First-principles data

transition-state theory on rev-vdW-DF2//r2SCAN+rVV10 gives the reaction Mo(cht)(CO)3 → Mo(cht)(CO)2* + CO* (Mo(cht)(CO)3 = tricarbonyl(cycloheptatriene)molybdenum) at a full inhibitor layer of pyridine (bound by pyridine → C5H4N* + ½ H2; 4.6 per nm²) on clean Mo(110) surface (1.54 nm² supercell, gas pressure 10 Pa) (remark: not checked against measurements; a spectator ligand has slipped on or left its metal; from a constrained structure, not a true saddle; the inhibitors move aside, over an unknown barrier; the top may be a constrained point on the way into the layer; with estimated vibrations) a lg(r_net / s⁻¹) per site, competing pathways excluded, T = 150 °C of -35.7, a lg(r_net / s⁻¹) per site, competing pathways excluded, T = 250 °C of -29.5 and a lg(r_net / s⁻¹) per site, competing pathways excluded, T = 350 °C of -25.3.